First-principles data

According to PBEsol on r2SCAN geometries, slip by 1/6[11-2] on (111) in BAs in F-43m (in the glide set, with 2×10²⁰ free electrons per cm³) (remark: not checked against measurements) has a unstable stacking fault energy (relaxed only along the normal) of 2371 mJ/m² and a fault energy after the whole slip (relaxed only along the normal) of 34.5 mJ/m².